First-principles data

gas-phase dissociative ionization e⁻ + BMe2F → BMeF⁺ + CH3 + 2 e⁻ / r2SCAN-D4//ωB97X-D3(BJ) (remark: not checked against measurements) / minimum energy thermochemically required for the reaction at 0 K: 11.23 eV
bare RuAl(110), C atom (bonded to 3 H and In, and to Ru of the surface; one of 2 alike) of intact adsorbed InMe3, coverage 1.00 per nm² / r2SCAN on r2SCAN+rVV10 geometries (remark: at best metastable, as a reacted form is lower) / Q_Bader of C (ground state): -0.44 e / final-state partial charge on C from Bader analysis, including the charge of the core hole: -1.21 e / ΔN_Bader of the adsorbate (core-hole state minus ground state, overestimates charge transfer): 0.58
amorphous In-Ga oxide (In:Ga = 3:1), O atom (neighbours In at 2.06 Å (which has 4 O), In at 2.09 Å (6 O), Ga at 2.18 Å (5 O), In at 2.22 Å (5 O)), defect-free, quenched sample 2, 1 eV broadening, energy scale calibrated to ZnO's measured peak / r2SCAN with half a core hole (remark: not checked against measurements; a learned potential made the glass) / X-ray absorption cross-section σ at O K-edge peak 1 of 3: 1.02 Mb / O K-edge XAS intensity at the top of peak 2 of 3 (as a cross section): 0.84 Mb / O K-edge XAS peak height (absolute cross section, 3rd of 3 peaks): 0.82 Mb
Pd2Tl (Pnma, no. 62), crystal structure from r2SCAN, cell edges b, a, c in order of increasing length / DFT-r2SCAN / mean Fermi velocity vF: 6.76 ×10⁵ m/s